Within MACE-MPA-0 (machine-learned potential), tetragonal CeAu₄ZnGa (I4̄m2, no. 119) is found to have an energy of formation of -0.45 eV per atom.

Within r2SCAN+SOC, In3Ga4PAs6 (Cm) is found to have an energy of formation of -0.41 eV per atom.